Calculations on a substitutional beryllium impurity at the silicon site complexed with a substitutional magnesium impurity at the silicon site (Be<sub>Si</sub>–Mg<sub>Si</sub>) in 4H-carborundum (lowest-energy configuration for each charge state) with HSEsol (remark: not checked against measurements) yield a relaxation volume in charge state 0 of 5.1 Å³, a slope of the defect formation energy versus biaxial strain in the (001) plane (tensile positive) for charge state 0 of -83 meV/%, a minimum ∂E<sub>form</sub>/∂ε over orientations, uniaxial tension along [100] with lateral relaxation, charge state 0 of -109 meV/% and a strain derivative of the defect formation energy for uniaxial stress along [100] (tensile strain positive), charge state 0, maximum over defect orientations of 56 meV/%.
Calculations on a substitutional carbon impurity at the oxygen site complexed with a substitutional chlorine impurity at the oxygen site (C<sub>O</sub>–Cl<sub>O</sub>) in alpha-aluminium oxide (lowest-energy configuration for each charge state) with DD-r2SCAN (remark: not checked against measurements) yield a relaxation volume in charge state 0 of 17.3 Å³.
With HSE06, we obtain for the platinum interstitial (Pt<sub>i</sub>) in rock-salt magnesia (lowest-energy state along the hop path) (remark: not checked against measurements) a relaxation volume in charge state 0 of 36.2 Å³.
Calculations on a rhenium-vacancy complex (Re<sub>Ta</sub>–Va<sub>Ta</sub>) in Ta (tantalum metal) (Im-3m) (lowest-energy state along the hop path) with PBEsol (remark: this method missed its lab check) yield a V<sub>rel</sub> of -11.7 Å³.
With r²SCAN, we obtain for bromine trapped by the titanium vacancy in TiAl (titanium monoaluminide) (P4/mmm) (Br with 4 Ti and 8 Al neighbors) (remark: run without spin, though r2SCAN would give the crystal moments; rough, from a coarse k-mesh) a V<sub>rel</sub> of 5.5 Å³.
With DD-r2SCAN, we obtain for a substitutional zinc impurity at the gallium site complexed with a vacant arsenic site (Zn<sub>Ga</sub>–Va<sub>As</sub>) in zinc-blende gallium(III) arsenide (lowest-energy configuration for each charge state) a relaxation volume (charge state +2, electron reservoir at the VBM) of 19.6 Å³, a relaxation volume in charge state +2 with the Fermi level at the conduction band minimum of 56.1 Å³, a linear strain dependence of the formation energy under in-plane biaxial tension on (001), defect charge +2, Fermi level pinned at the valence band edge of -105 meV/%, a minimum ∂E<sub>form</sub>/∂ε over orientations, uniaxial tension along [110] with lateral relaxation, charge state +2, Fermi level at E<sub>v</sub> of -61 meV/% and a formation energy change per unit tensile strain under [110] uniaxial stress, highest value over orientations, q = +2, E<sub>F</sub> at the valence band maximum of -42 meV/%.
With r²SCAN, we obtain for a substitutional carbon impurity at the oxygen site complexed with a substitutional gallium impurity at the zirconium site (C<sub>O</sub>–Ga<sub>Zr</sub>) in m-zirconium oxide (lowest-energy configuration for each charge state) (remark: not checked against measurements) a relaxation volume (charge state +2, electron reservoir at the VBM) of 1.3 Å³ and a relaxation volume in charge state +2 with the Fermi level at the conduction band minimum of 1.5 Å³.
Calculations on a substitutional aluminum impurity at the scandium site complexed with a vacant scandium site (Al<sub>Sc</sub>–Va<sub>Sc</sub>) in cubic scandium(III) oxide (lowest-energy configuration for each charge state) with r²SCAN (remark: the pair may not be bound; not checked against measurements) yield a relaxation volume (charge state -3, electron reservoir at the VBM) of 1.8 Å³, a relaxation volume in charge state -3 with the Fermi level at the conduction band minimum of -2.2 Å³, a lowest (most negative or least positive) strain derivative of the formation energy among defect orientations, (001) biaxial tension, charge state -3, Fermi level at the valence band maximum of -31 meV/%, a biaxial strain coefficient of the defect formation energy ((001) plane, tensile positive), highest value over all orientations, charge state -3, Fermi energy at the valence-band edge of -17 meV/%, a minimum ∂E<sub>form</sub>/∂ε over orientations, uniaxial tension along [110] with lateral relaxation, charge state -3, Fermi level at E<sub>v</sub> of -60 meV/% and a formation energy change per unit tensile strain under [110] uniaxial stress, highest value over orientations, q = -3, E<sub>F</sub> at the valence band maximum of 37 meV/%.